HSE06 gives the (100) surface of PtTe5 (P2/m) (15.3 Å film) a computed band gap of 0.00 eV.
MS-PBEl gives a neutral Cr vacancy (VCr) in tetragonal Cr2Co (I4/mmm, #139) (supercell size: 27 atoms) a density of states within about 0.4 eV of the Fermi level of 0.929 states/eV per atom.
r2SCAN predicts that Ir-site Pt (Pt_Ir) in A15 V3Ir (with 12.5% platinum) has a lattice constant a of 4.760 Å, a mean distance from the doped site to its 12 nearest neighbours of 2.679 Å and a change in volume per atom of 0.241 %.
LDA gives YbPb (P4/mmm) (remark: doubtful) a density of states within about 0.2 eV of the Fermi level of 0.418 states/eV per atom and a mean Fermi velocity of 9.343 10⁵ m/s.
LDA predicts that neutral S on the Sn site (SSn) (next to 2 S and 4 Se) in monoclinic ZrSn2SSe5 (Cm, #8) (supercell size: 27 atoms) has a computed gap between filled and empty levels of 0.160 eV.
r2SCAN predicts that orthorhombic ordered Si1.5Ge0.5C (100) (Pmn21, #31) (7.8 Å thick film) has an electron affinity of 4.73 eV.
r2SCAN gives the neutral O self-interstitial (O_i) in monoclinic LiLa2RuO6 (P21/c, #14) (supercell size: 40 atoms) (remark: not the ground state; doubtful: differences from other cells or methods may come from unequal k-meshes, smearings or other settings) a largest spin moment on one atom of 1.719 μB.
HSE06 gives rhombohedral Zr3C2 (11-20) (R-3m, #166) (5.0 Å thick film) a density of states within about 0.2 eV of the Fermi level of 0.527 states/eV per atom.